First-principles data

formula & symmetry & functional & result \\
\hline
Cs2CuPS4 & #70 & r²SCAN+rVV10 & n(Cs 5p) per atom summed over filled states 6.0; barycentre of the filled part of the Cs 5p band referenced to the valence band edge Ev -8.90 eV; n(Cu 3d) per atom summed over filled states 9.8; barycentre of the filled part of the Cu 3d band referenced to the valence band edge Ev -1.42 eV; n(P 3p) per atom summed over filled states 2.8; n(S 3p) per atom summed over filled states 4.8 \\
SrGa & P-1 & r2SCAN meta-GGA & n(Ga 4s) per atom summed over filled states 1.4; mean energy of the filled gallium 4s states measured from the Fermi level -5.85 eV; n(Ga 4p) per atom summed over filled states 2.8; mean energy of the filled gallium 4p states measured from the Fermi level -1.72 eV \\